According to ωB97M-V//ωB97X-D3(BJ), the gas-phase dissociation SeCl2⁻ → SeCl + Cl⁻ (remark: not checked against measurements) has a 0 K dissociation energy of 1.27 eV. At the ωB97M-V//ωB97X-D3(BJ) level, the gas-phase dissociation BMe2(NMe2)⁺ → BMe2 + NMe2⁺ (remark: not checked against measurements; a ground state's spin is unsure; the ion is taken intact, though it has a lower isomer) shows a 0 K dissociation energy of 5.75 eV. At the ωB97M-V//ωB97X-D3(BJ) level, the gas-phase reaction NiPr⁻ → CH<sub>3</sub>CHN + CH<sub>3</sub>⁻ (parent molecule: isopropylnitrene) (remark: not checked against measurements) shows a 0 K dissociation energy of 1.07 eV. According to ωB97M-V//ωB97X-D3(BJ), the gas-phase dissociation InMe(OiPr)⁺ → In(OiPr)⁺ + CH3 (remark: not checked against measurements) has a 0 K dissociation energy of 2.51 eV. At the ωB97M-V//ωB97X-D3(BJ) level, the gas-phase dissociation CoCp(OH2)⁺ → Co(OH2)⁺ + Cp (remark: not checked against measurements; an electronic state is unsure) shows a 0 K dissociation energy of 3.56 eV. At the ωB97M-V//ωB97X-D3(BJ) level, the gas-phase dissociation GaH2(OMe)⁺ → GaH2 + OCH3⁺ (rearranged) (remark: not checked against measurements) shows a 0 K dissociation energy of 1.77 eV. According to ωB97M-V//ωB97X-D3(BJ), the reaction HfO<sub>2</sub>⁺(g) → HfO(g) + O⁺(g) (remark: not checked against measurements) has a 0 K dissociation energy of 10.06 eV. At the ωB97M-V//ωB97X-D3(BJ) level, the gas-phase dissociation Mo(MeCp)(CO)2(NO)⁺ → Mo(MeCp)(CO)(NO)⁺ + CO (remark: not checked against measurements; far from the other functionals; the double hybrid and the other functionals disagree) shows a 0 K dissociation energy of 1.65 eV. At the ωB97M-V//ωB97X-D3(BJ) level, the gas-phase dissociation GeMe2(NH2)⁺ → GeMe2 + NH2⁺ (remark: not checked against measurements; a structure keeps a stray imaginary mode) shows a 0 K dissociation energy of 7.66 eV. At the ωB97M-V//ωB97X-D3(BJ) level, the gas-phase dissociation GeH2Me2⁺ → GeHMe2⁺ + H (remark: not checked against measurements) shows a 0 K dissociation energy of 0.68 eV. At the ωB97M-V//ωB97X-D3(BJ) level, the gas-phase dissociation CCl3I⁺ (in loosely held pieces) → CCl2I⁺ + Cl (remark: not checked against measurements) shows a 0 K dissociation energy of 1.40 eV. According to ωB97M-V//ωB97X-D3(BJ), the gas-phase dissociation Sn(tBu)⁻ → Sn + tBu⁻ (remark: not checked against measurements; an atom's spin-orbit lowering may be too small) has a 0 K dissociation energy of 2.90 eV. According to ωB97M-V//ωB97X-D3(BJ), the gas-phase dissociation Si(CF3)F⁺ → Si(CF3)⁺ (rearranged) + F (remark: not checked against measurements) has a 0 K dissociation energy of 3.00 eV. At the ωB97M-V//ωB97X-D3(BJ) level, the breakup of free GeH(NH<sub>2</sub>)<sub>3</sub>⁺ into the NH<sub>2</sub>⁺ fragment ion and its neutral partner GeH(NH<sub>2</sub>)<sub>2</sub> (remark: not checked against measurements) shows a 0 K dissociation energy of 6.19 eV. According to ωB97M-V//ωB97X-D3(BJ), the gas-phase dissociation MoCp2(OH)⁻ → MoCp(OH)⁻ + Cp (remark: not checked against measurements) has a 0 K dissociation energy of 3.57 eV. According to ωB97M-V//ωB97X-D3(BJ), the reaction HfCl(NH<sub>2</sub>)<sub>3</sub>⁺(g) → HfCl(NH<sub>2</sub>)<sub>2</sub>⁺(g) + NH<sub>2</sub>(g) (remark: not checked against measurements) has a 0 K dissociation energy of 2.27 eV.